| Formula | Case | Functional | Remark | Core-level Hf 4f7/2 binding energy (from the vacuum level of the adsorbate-free surface, calibrated to one measured line) [eV] |
|---|---|---|---|---|
| clean monoclinic HfO2(-111) slab | surface Hf atom (bonded to 6 O, and to N of the adsorbate; 0.9 Å below the adsorbate-free surface's top heavy atom; one of 3 alike) beside the adsorbed product of the step Hf(NMe2)4 → Hf(NMe2)3* + NMe2*, coverage 0.76 × 10¹⁴ cm⁻² | HSE06 ΔSCF on r2SCAN+rVV10 geometries | its lab check passed, but had no case like this; its calibration, in a metal, may not carry over; the product may have lower forms; less sure for a transition metal in a compound | 21.52 |